Within DFT-PBEsol, MnCuF<sub>6</sub> (R-3, No. 148) (remark: not the ground state) is found to have a min. optical phonon freq. at Γ (imag. as negative) of 112.6 cm^-1.
MoVSi<sub>2</sub> (P2/m, No. 10) (on the lattice of TiVSi2) was studied in WC, where its N(E) within ~0.2 eV of E<sub>F</sub> equals 0.753 states/eV per atom and its Fermi-surface average of v<sub>F</sub> equals 5.037 10⁵ m/s.
MgBeGe<sub>2</sub>As<sub>4</sub> (I-4, No. 82) (on the lattice of MgBeGe2P4) was studied in hybrid DFT (HSE06), where its calculated minimum vertical band gap equals 1.540 eV.
Within PET-OMat-S (machine-learned potential), MnCo (Cmmm, No. 65) (remark: not the ground state) is found to have a V/N of 10.8 Å^3/atom.